Simulation summary

Within r2SCAN, Cr2 Na2 S6 Sn1 in C2/m is found to have an electron DOS mass mde of 3.3 mₑ, a conduction-band effective DOS at room temperature of 1.5e+20 cm⁻³, an energy distance to the next-lowest conduction band with the same spin orientation of 0.00 eV, a hole effective mass of 2.7 mₑ, a density-of-states mass md* for holes of 5.1 mₑ and an effective DOS Nv (T = 300 K) of 2.9e+20 cm⁻³.
Within r2SCAN+rVV10, C7H8N2O3S in P-1 is found to have an average Bader volume of C of 7.8 Å³, an average Bader volume of H of 4.9 Å³, an average Bader volume of O of 15.8 Å³, an average Bader volume of N of 16.3 Å³ and an average Bader volume of S of 22.0 Å³.
O13 Re2 S2 in Pba2 was studied in r2SCAN+rVV10, where its elastic shear modulus equals 19.2 GPa, its E equals 45.0 GPa, its Poisson's coefficient ν equals 0.17, its density ρ equals 4.54 g/cm3, its bulk modulus of elasticity equals 20.4 GPa and its universal anisotropy index A^U equals 1.7.
Ga1 Mn1 O6 Te1 in C2/c was studied in HSE06, where its calculated direct gap Eg^dir equals 2.35 eV and its calculated electronic band gap Eg with SOC included equals 2.20 eV.
Pt1 Zn1 Zr1 in P-62m was studied in r2SCAN, where its formation energy equals -0.90 eV/atom.
P4 U3 Y1 in Cmmm was studied in r2SCAN, where its V/N equals 23.1 Å³ per atom.
Within r2SCAN+U, TbCrO4 in I4122 is found to have an average Bader volume of Tb of 13.3 Å³, an average Bader volume of Cr of 7.6 Å³ and an average Bader volume of O of 14.7 Å³.
Within r2SCAN+rVV10, C26H24Cd2N6O14 in P-1 is found to have an elastic shear modulus of 6.0 GPa, an E of 15.4 GPa, a Poisson's coefficient ν of 0.28, a density ρ of 1.92 g/cm3, a bulk modulus of elasticity of 7.0 GPa and a universal anisotropy index A^U of 6.6.